Calculations on HfVO4 (P-421m) (no spin) with DFT-PBEsol yield a ΔE with respect to the FM-initialized state of 150.9 meV per V atom.